Calculated properties

a mean-field microkinetic model on RPBE//rev-vdW-DF2 (worse than guessing on published processes) predicts that thermal ALD of Mo on Mo(110) from MoH2(EtCp)2, then chd (doses: 10 Pa for 2 s then 100 Pa for 10 s, with 5 s purges, chd: 1,3-cyclohexadiene) (remark: this model missed its lab check; the precursor already loosens a ligand as it lands; the model has no sink for the precursor's carbon, so any that stays limits growth; no growth of Mo, with solid Mo2C favoured; that may be false, as this functional puts deposition too far uphill) has a net number of Mo atoms deposited per unit area per cycle at 200 °C of 0.012 atoms/nm².